DFT results

Within LDA, YSc2InN (P4/mmm, #123) is found to have a lowest optical phonon at the zone centre (negative if imaginary) of 113.0 cm⁻¹. Within PBEsol, HfMnCuRh (F-43m, #216) is found to have a lowest optical phonon at the zone centre (negative if imaginary) of 120.5 cm⁻¹. Within PBEsol, NbAuAl (I4mm, #107) is found to have a lowest optical phonon at the zone centre (negative if imaginary) of 114.5 cm⁻¹, a resistivity from phonons at 300 K (in the basal plane) of 36.49 μΩ cm, a resistivity from phonons at 300 K (along c) of 84.57 μΩ cm, an electron-phonon coupling constant λ of 0.794 and an electrons' mean free path at 300 K of 3.910 nm. Within PET-OMat-S (machine-learned potential), CaZrO3 (R-3, #148) is found to have a lowest optical phonon at the zone centre (negative if imaginary) of 147.6 cm⁻¹, a mean lattice thermal conductivity at 300 K of 8.050 W/(m K), a lattice thermal conductivity across the c axis at 300 K of 8.747 W/(m K), a lattice thermal conductivity along the c axis at 300 K of 6.656 W/(m K) and a mean lattice thermal conductivity at 300 K with a single isotope of each element of 8.127 W/(m K). When CaZrO3 (Pnma) is measured, the thermal conductivity is 4.6 W/(m K) (commercial dielectric ceramic grade). Zr5Sn (Cmmm, #65) was studied in PET-OMat-S (machine-learned potential), where its lowest optical phonon at the zone centre (negative if imaginary) equals 98.18 cm⁻¹. Within PET-MAD-S 1.6 (machine-learned potential), MgScTa (I4mm, #107) is found to have a lowest optical phonon at the zone centre (negative if imaginary) of 153.4 cm⁻¹. Within r2SCAN, ZrCoZn (Cmcm, #63) is found to have a lowest optical phonon at the zone centre (negative if imaginary) of 133.9 cm⁻¹. Within r2SCAN, Li2HgSnSSe3 (Cm, #8) is found to have a lowest optical phonon at the zone centre (negative if imaginary) of 40.50 cm⁻¹, a mean electronic relative permittivity of 6.143 and a long-wavelength refractive index (mean over directions) of 2.478. 3R-NbS2 (R3m) was studied in optB88-vdW, where its lowest optical phonon at the zone centre (negative if imaginary) equals 207.4 cm⁻¹. NiSnF6 (R-3, #148) (-3% uniaxial strain along [0001], other dimensions held) was studied in HSE06, where its lowest optical phonon at the zone centre (negative if imaginary) equals 108.5 cm⁻¹. Within HSE06, HfNiCuIn (F-43m) (-3% biaxial strain in the (001) plane) is found to have a lowest optical phonon at the zone centre (negative if imaginary) of 135.2 cm⁻¹. Within r2SCAN, Pb4Cd2S3Se3 (C2/m, #12) (+1.5% uniaxial strain along [010]) is found to have a lowest optical phonon at the zone centre (negative if imaginary) of -37.18 cm⁻¹.